First-principles data

CH₃CH₂OH* dissociation to CH₂CH₂OH* and H* on the Ru(0001) surface with 1.9 preadsorbed EtCp ligands per nm², slab cell with a surface area of 1.59 nm² by optB88-vdW//rev-vdW-DF2 (remark: the same calculation in rev-vdW-DF2 missed its lab check on clean surfaces' barriers; it binds differently on the clean surface; the clean surface's cell may differ in width) → transition-state energy relative to that on the clean surface, both referenced to the gas phase 0.42 eV